Relaxed structures from a DFT study of O on P's site at the In core of the 30° Shockley partial in InP (F-43m)

They can include metastable forms and reference structures, such as a clean host or a free molecule. Learned potentials proposed many of the starting structures, and made any amorphous part.

The defect in the dipole's cell (In288OP287, charge +2, net moment 1 μB), relaxed in r2SCAN:
576
Lattice="22.3452 -20.4671 0.9988 21.172 20.4671 -0.9253 0 0 16.707" pbc="T T T"
P 13.006 9.788 -0.407
P 27.515 9.777 -0.25
In 15.432 10.635 -0.281
In 29.909 10.641 -0.337
P 15.462 13.204 -0.261
P 17.897 6.39 -0.227
P 25.146 6.372 -0.187
In 20.316 7.227 -0.189
In 27.543 7.227 -0.24
P 20.286 9.782 -0.208
In 22.698 10.628 -0.201
P 22.7 13.184 -0.166
In 17.89 14.043 -0.182
In 25.106 14.033 -0.198
In 25.223 3.82 -0.122
P 17.956 16.605 -0.094
P 25.129 16.588 -0.117
In 20.384 17.468 -0.066
In 15.863 0.443 0.036
In 22.943 0.413 0.029
P 13.525 -0.478 0.141
In 27.996 -2.992 0.244
In 13.551 -3.032 0.294
P 30.526 -7.233 0.392
P 32.962 -3.749 0.364
In 11.178 -6.563 0.485
In 32.944 -6.339 0.484
P 11.229 -4.05 0.495
P 8.741 -7.288 0.622
In 6.347 -3.011 0.739
In 35.37 -2.879 0.828
P 6.388 -0.447 0.872
In 4.054 0.465 0.991
P 42.93 -0.438 1.086
In 40.536 0.426 1.144
P 35.527 -0.296 1.222
P 4.399 3 1.244
In 6.855 3.829 1.305
P 6.918 6.386 1.421
In 35.724 3.857 1.53
P 9.974 -0.638 1.632
P 35.911 6.399 1.559
In 9.358 7.201 1.617
P 11.893 2.921 1.718
O 33.541 3.238 1.714
In 31.14 7.304 1.711
P 31.136 9.837 1.738
In 11.795 10.666 1.662
In 14.305 3.825 1.845
P 14.246 6.383 1.764
P 28.767 6.389 1.838
P 16.653 9.792 1.818
In 26.311 10.628 1.846
In 28.815 3.837 1.911
P 21.529 6.376 1.908
In 16.669 7.231 1.85
In 23.937 7.224 1.902
P 23.906 9.778 1.886
In 19.074 10.633 1.877
P 19.09 13.193 1.91
P 26.307 13.181 1.877
In 21.506 14.044 1.931
P 31.365 -0.388 1.987
P 19.193 2.977 1.957
P 26.435 2.963 1.971
In 21.606 3.822 1.977
P 21.561 16.603 2.02
In 23.974 17.466 1.996
P 24.178 -0.447 2.116
In 12.244 0.411 2.143
In 19.355 0.428 2.139
In 26.571 0.41 2.084
In 21.918 -16.618 2.245
P 16.954 -0.425 2.187
P 19.497 -17.484 2.294
P 21.997 -14.062 2.332
In 24.418 -13.211 2.339
In 21.991 -6.4 2.34
P 21.929 -3.844 2.265
In 17.107 -2.977 2.3
In 24.341 -3 2.274
In 17.173 -13.225 2.395
P 17.183 -10.667 2.425
P 24.445 -10.651 2.371
In 19.597 -9.808 2.375
In 26.868 -9.805 2.417
P 19.578 -7.25 2.358
P 26.866 -7.241 2.386
In 14.756 -6.398 2.448
P 14.712 -3.844 2.409
P 29.258 -3.815 2.361
In 31.677 -2.922 2.391
In 33.531 0.949 2.355
In 29.288 -6.386 2.46
In 9.963 -3.102 2.477
P 31.727 -10.688 2.561
In 12.378 -9.806 2.569
P 12.36 -7.262 2.61
P 34.163 -7.22 2.596
In 7.535 -6.441 2.72
In 36.59 -6.379 2.805
P 7.561 -3.89 2.777
In 7.82 0.427 2.803
P 36.639 -3.803 2.882
In 39.097 -3.007 2.999
P 2.957 -0.44 3.095
In 0.567 0.433 3.148
P 39.335 -0.452 3.215
In 36.951 0.378 3.29
P 8.131 2.927 3.377
P 36.982 2.961 3.541
In 10.592 3.723 3.745
In 32.453 3.921 3.71
P 10.584 6.308 3.727
P 32.384 6.448 3.746
In 34.784 7.295 3.67
In 13.001 7.21 3.834
P 13.006 9.787 3.77
In 29.928 10.654 3.843
P 30.096 2.954 3.933
In 27.556 7.24 3.928
P 27.528 9.791 3.925
In 15.428 10.644 3.893
P 15.448 13.214 3.907
P 15.531 2.972 3.971
In 17.958 3.82 4.029
P 17.89 6.377 3.951
P 25.158 6.377 3.987
In 20.309 7.223 3.99
P 20.287 9.781 3.967
In 22.701 10.633 3.977
P 22.715 13.192 4.009
In 17.879 14.041 3.999
In 25.124 14.05 3.979
In 30.12 0.378 4.084
P 22.831 2.97 4.074
In 25.229 3.824 4.056
P 17.936 16.602 4.093
P 25.188 16.612 4.057
In 20.36 17.463 4.115
P 27.744 -0.458 4.202
P 20.594 -0.435 4.213
In 15.664 0.427 4.237
In 22.988 0.419 4.201
P 23.111 -17.477 4.328
In 25.539 -16.616 4.336
In 20.725 -2.988 4.348
In 18.246 -16.623 4.361
P 25.621 -14.059 4.431
In 20.788 -13.211 4.423
P 23.209 -7.245 4.435
In 18.383 -6.391 4.449
P 18.323 -3.838 4.381
P 25.57 -3.849 4.38
In 27.986 -3.003 4.422
P 13.224 -0.434 4.369
P 18.369 -14.068 4.47
In 28.049 -13.214 4.499
P 20.807 -10.652 4.46
P 28.088 -10.65 4.516
In 16.009 -9.792 4.525
In 23.225 -9.803 4.454
P 15.979 -7.245 4.518
In 25.629 -6.407 4.462
P 32.986 -3.739 4.535
In 13.478 -2.984 4.475
P 13.605 -10.643 4.623
In 30.515 -9.805 4.628
P 30.53 -7.227 4.567
In 11.115 -6.355 4.673
In 32.948 -6.331 4.655
P 11.059 -3.766 4.689
P 8.738 -7.263 4.801
In 6.433 -3.004 4.907
In 35.439 -2.984 5
P 6.728 -0.443 4.995
In 4.282 0.424 5.131
In 33.59 0.758 5.213
P 42.859 -0.442 5.279
In 40.473 0.431 5.35
P 35.789 -0.461 5.419
P 4.434 2.979 5.407
In 6.877 3.812 5.461
P 6.928 6.375 5.582
In 35.972 3.94 5.7
P 35.987 6.475 5.745
In 9.361 7.2 5.785
In 11.792 10.666 5.837
P 11.842 2.887 5.926
P 33.572 3.194 5.882
P 14.231 6.36 5.945
In 31.167 7.244 5.885
P 31.148 9.794 5.901
In 14.277 3.795 6.035
In 28.869 3.832 6.03
P 28.776 6.382 6.001
In 16.658 7.219 6.025
P 16.647 9.783 5.988
In 26.311 10.62 6.022
P 19.199 2.978 6.131
P 26.47 2.969 6.133
P 21.533 6.376 6.082
In 23.941 7.222 6.074
P 23.905 9.776 6.062
In 19.071 10.625 6.053
P 19.092 13.186 6.081
P 26.301 13.172 6.059
In 21.509 14.041 6.102
P 31.484 -0.373 6.165
In 21.61 3.822 6.152
P 21.569 16.601 6.183
In 23.981 17.475 6.154
P 16.974 -0.434 6.283
P 24.179 -0.441 6.312
In 19.368 0.428 6.271
In 26.571 0.417 6.289
P 19.457 -17.475 6.44
In 21.888 -16.616 6.41
P 21.988 -14.06 6.505
In 24.408 -13.203 6.515
P 24.443 -10.644 6.545
P 19.588 -7.229 6.542
In 22.001 -6.389 6.521
P 14.713 -3.855 6.534
P 21.935 -3.834 6.451
P 29.27 -3.813 6.531
In 17.105 -2.986 6.455
In 24.347 -2.994 6.455
In 17.22 -13.166 6.577
P 17.21 -10.62 6.612
In 19.621 -9.782 6.556
In 26.867 -9.801 6.595
P 26.869 -7.237 6.561
In 14.761 -6.408 6.604
In 29.292 -6.384 6.636
In 31.691 -2.916 6.561
In 12.104 0.403 6.565
P 31.726 -10.69 6.733
In 12.378 -9.817 6.706
P 12.362 -7.274 6.699
P 34.159 -7.222 6.772
In 7.53 -6.456 6.91
In 9.927 -3.102 6.918
In 36.593 -6.408 7.002
P 7.529 -3.91 6.998
P 36.643 -3.842 7.101
In 39.086 -3.001 7.19
P 2.991 -0.429 7.185
In 7.675 0.442 7.23
In 0.596 0.435 7.266
P 39.285 -0.443 7.438
In 36.906 0.467 7.54
P 8.083 2.962 7.579
P 9.93 -0.629 7.741
P 37.099 3.013 7.764
In 34.777 7.31 7.848
In 10.557 3.741 7.941
P 10.572 6.32 7.906
P 13.004 9.786 7.944
In 32.366 3.944 8.009
P 32.37 6.479 7.988
In 12.995 7.211 8.01
In 29.924 10.616 8.007
P 15.563 2.978 8.145
P 17.898 6.392 8.127
In 27.561 7.216 8.104
P 20.286 9.783 8.145
P 27.525 9.767 8.098
In 15.433 10.627 8.072
P 15.464 13.192 8.09
In 30.219 0.464 8.229
P 22.837 2.969 8.247
P 30.024 3.005 8.157
In 17.977 3.839 8.203
In 25.243 3.818 8.22
P 25.158 6.37 8.161
In 20.318 7.227 8.166
In 22.7 10.626 8.154
P 22.699 13.183 8.188
In 17.89 14.037 8.173
In 25.106 14.031 8.157
P 25.127 16.587 8.237
P 17.961 16.598 8.261
In 20.387 17.466 8.289
P 20.547 -0.428 8.395
P 27.833 -0.437 8.364
In 15.862 0.444 8.389
In 22.951 0.416 8.38
P 23.111 -17.474 8.482
In 25.544 -16.618 8.49
In 20.709 -2.98 8.524
P 13.524 -0.479 8.494
In 18.337 -16.608 8.576
P 25.623 -14.061 8.595
In 20.806 -13.198 8.607
P 20.822 -10.642 8.639
In 23.237 -9.795 8.635
P 23.221 -7.238 8.612
In 18.371 -6.38 8.628
In 25.639 -6.397 8.638
P 18.301 -3.826 8.559
P 25.587 -3.837 8.555
In 13.551 -3.033 8.647
In 28.004 -2.99 8.591
P 18.396 -14.052 8.651
In 28.055 -13.228 8.665
P 28.088 -10.661 8.689
In 15.995 -9.777 8.705
P 15.961 -7.226 8.701
P 30.526 -7.235 8.744
P 32.969 -3.748 8.719
P 13.583 -10.61 8.804
In 30.514 -9.813 8.803
In 11.179 -6.566 8.839
In 32.945 -6.34 8.833
P 11.229 -4.052 8.848
P 8.747 -7.307 8.97
In 6.346 -3.014 9.094
In 35.41 -2.967 9.182
P 6.387 -0.45 9.226
In 4.053 0.464 9.343
P 42.944 -0.441 9.442
In 40.554 0.427 9.5
P 35.644 -0.415 9.6
P 4.389 3.001 9.594
In 6.847 3.828 9.656
P 6.914 6.385 9.773
In 35.96 3.921 9.876
P 35.981 6.459 9.915
P 9.973 -0.639 9.985
In 9.355 7.197 9.969
In 11.792 10.659 10.015
P 11.892 2.92 10.071
P 33.548 3.164 10.127
P 14.245 6.383 10.117
In 31.149 7.294 10.085
P 31.141 9.832 10.098
In 14.304 3.825 10.198
P 28.772 6.388 10.196
In 16.669 7.23 10.205
P 16.651 9.79 10.175
P 23.913 9.774 10.238
In 19.074 10.631 10.232
In 26.321 10.619 10.198
P 26.311 13.174 10.229
P 19.204 2.981 10.311
P 26.441 2.966 10.325
In 21.622 3.822 10.331
In 28.825 3.837 10.262
P 21.537 6.376 10.26
In 23.948 7.219 10.254
P 19.09 13.191 10.266
In 21.506 14.042 10.285
P 31.31 -0.454 10.399
In 26.583 0.414 10.429
P 21.561 16.601 10.375
In 23.974 17.466 10.351
P 16.955 -0.422 10.539
P 24.188 -0.442 10.465
In 12.243 0.409 10.497
In 19.356 0.431 10.489
In 33.543 0.677 10.51
P 19.524 -17.482 10.644
In 21.936 -16.618 10.597
P 21.935 -3.834 10.617
In 24.346 -2.994 10.625
P 22.004 -14.061 10.686
In 17.218 -13.174 10.749
In 24.422 -13.211 10.692
P 24.445 -10.652 10.724
In 19.619 -9.784 10.728
P 19.589 -7.231 10.711
P 26.859 -7.249 10.739
In 22.001 -6.389 10.693
P 29.24 -3.84 10.714
In 17.108 -2.974 10.653
P 17.209 -10.627 10.779
In 26.867 -9.811 10.77
In 14.757 -6.395 10.802
In 29.28 -6.406 10.813
P 14.713 -3.841 10.762
In 9.962 -3.104 10.83
In 31.663 -2.987 10.761
P 31.723 -10.692 10.914
In 12.381 -9.807 10.925
P 34.161 -7.228 10.948
P 12.361 -7.262 10.965
In 7.542 -6.456 11.071
P 7.563 -3.901 11.128
In 36.596 -6.416 11.169
In 7.819 0.427 11.156
P 36.657 -3.85 11.252
In 39.106 -3.019 11.356
P 2.961 -0.441 11.45
In 0.573 0.435 11.506
P 39.361 -0.464 11.575
In 36.999 0.41 11.655
P 8.128 2.927 11.729
P 37.111 2.976 11.926
In 34.785 7.285 12.021
In 10.589 3.722 12.098
P 10.582 6.307 12.081
P 13.004 9.785 12.124
P 32.362 6.505 12.177
In 13 7.209 12.187
In 29.936 10.643 12.206
P 15.533 2.972 12.324
In 32.356 3.988 12.255
P 17.892 6.377 12.304
P 25.165 6.375 12.345
In 20.312 7.222 12.341
In 27.565 7.233 12.29
P 20.289 9.78 12.32
P 27.534 9.786 12.283
In 15.428 10.637 12.254
In 22.703 10.63 12.327
P 15.45 13.207 12.278
In 25.127 14.047 12.329
P 22.847 2.973 12.432
P 30.031 2.973 12.352
In 17.961 3.819 12.381
In 25.252 3.822 12.422
P 22.717 13.19 12.362
In 17.88 14.037 12.356
P 25.19 16.609 12.41
In 22.988 0.42 12.547
In 30.094 0.408 12.484
P 17.937 16.598 12.454
In 20.362 17.461 12.472
P 27.731 -0.463 12.558
P 20.594 -0.433 12.563
In 15.665 0.427 12.59
P 23.11 -17.475 12.693
In 18.339 -16.612 12.747
In 25.539 -16.617 12.694
P 25.565 -3.85 12.733
P 18.324 -3.835 12.734
In 20.726 -2.985 12.701
P 13.224 -0.433 12.723
P 18.394 -14.056 12.825
P 25.621 -14.06 12.787
In 20.805 -13.201 12.78
P 20.815 -10.644 12.814
In 23.231 -9.8 12.81
P 23.209 -7.243 12.789
In 18.384 -6.388 12.803
In 25.628 -6.408 12.817
In 13.478 -2.983 12.83
In 27.981 -3.01 12.776
In 28.048 -13.217 12.854
P 28.086 -10.654 12.871
In 16.009 -9.788 12.878
P 15.98 -7.24 12.872
P 30.527 -7.235 12.922
P 32.982 -3.759 12.9
P 13.608 -10.647 12.979
In 30.514 -9.812 12.983
In 11.116 -6.355 13.027
In 32.948 -6.35 13.012
P 11.059 -3.766 13.042
P 8.741 -7.271 13.158
In 6.435 -3.006 13.257
In 35.441 -3.009 13.343
P 6.73 -0.445 13.348
In 4.285 0.423 13.486
P 42.866 -0.444 13.637
P 35.788 -0.471 13.743
In 40.485 0.434 13.709
In 33.548 0.66 13.695
P 4.436 2.978 13.764
In 6.878 3.812 13.816
P 6.928 6.375 13.937
In 35.968 3.911 14.024
P 35.979 6.451 14.096
In 9.361 7.2 14.139
In 11.794 10.664 14.193
P 11.842 2.887 14.278
P 33.579 3.108 14.337
P 14.231 6.36 14.298
In 31.159 7.259 14.296
P 16.649 9.781 14.347
P 31.145 9.806 14.289
In 14.277 3.795 14.386
P 21.532 6.375 14.435
P 28.772 6.387 14.382
In 16.659 7.217 14.379
In 23.939 7.222 14.427
P 23.905 9.775 14.415
In 19.072 10.625 14.406
In 26.31 10.621 14.374
P 19.094 13.185 14.437
P 26.3 13.173 14.412
P 31.42 -0.42 14.546
P 19.2 2.977 14.483
P 26.476 2.972 14.523
In 21.61 3.821 14.503
In 28.876 3.84 14.458
In 21.51 14.041 14.455
P 21.571 16.601 14.539
In 23.983 17.474 14.507
P 16.974 -0.435 14.636
In 19.368 0.427 14.624
In 26.547 0.417 14.638
P 24.162 -0.444 14.663
P 19.477 -17.477 14.848
In 21.903 -16.616 14.79
P 21.931 -3.837 14.805
In 17.105 -2.986 14.809
In 24.342 -2.996 14.809
P 21.991 -14.06 14.867
In 17.213 -13.177 14.922
In 24.41 -13.204 14.873
P 24.441 -10.646 14.902
In 19.617 -9.787 14.908
P 19.585 -7.233 14.896
P 26.861 -7.244 14.917
In 21.997 -6.392 14.875
P 14.713 -3.855 14.889
P 29.248 -3.83 14.888
In 31.669 -2.959 14.925
In 12.105 0.404 14.918
P 17.206 -10.629 14.963
In 26.865 -9.806 14.951
In 14.761 -6.408 14.959
In 29.284 -6.398 14.991
P 31.726 -10.69 15.09
In 12.376 -9.817 15.056
P 12.362 -7.273 15.053
P 34.159 -7.224 15.131
In 7.529 -6.453 15.261
In 9.927 -3.101 15.271
In 36.587 -6.391 15.364
P 7.529 -3.908 15.351
P 36.625 -3.816 15.473
In 39.075 -3 15.543
P 2.993 -0.43 15.54
In 0.599 0.434 15.625
In 7.677 0.443 15.582
P 39.266 -0.438 15.783
In 36.887 0.467 15.9
P 8.086 2.962 15.932
P 9.931 -0.628 16.095
P 37.011 3.012 16.151
In 34.77 7.312 16.19
In 10.559 3.742 16.295
P 10.574 6.321 16.26
P 32.394 6.41 16.375
In 12.997 7.213 16.364
P 15.561 2.977 16.497
In 30.168 0.436 16.611
P 22.823 2.966 16.605
P 30.099 2.988 16.574
In 17.974 3.837 16.554
In 32.479 3.865 16.553
P 20.541 -0.433 16.75
P 27.789 -0.443 16.712
P 23.123 -17.478 16.855
In 25.552 -16.618 16.851
P 18.298 -3.832 16.914
P 25.579 -3.842 16.911
In 20.705 -2.985 16.879
In 18.279 -16.61 16.955
P 18.376 -14.059 17.005
P 25.626 -14.061 16.952
In 20.794 -13.206 16.963
In 28.057 -13.227 17.021
P 28.088 -10.66 17.045
P 20.812 -10.65 16.993
In 23.229 -9.801 16.99
P 23.215 -7.243 16.967
In 18.367 -6.387 16.982
In 25.633 -6.401 16.994
In 15.993 -9.787 17.057
P 15.958 -7.235 17.055
P 13.578 -10.615 17.155
In 30.514 -9.811 17.159
